With DD-RSH-CAM, we obtain for hydrogen at an interstitial site (H_i) in alpha-bismuth(III) selenide a nearest-neighbour H–Se distance, charge state +1 of 1.49 Å.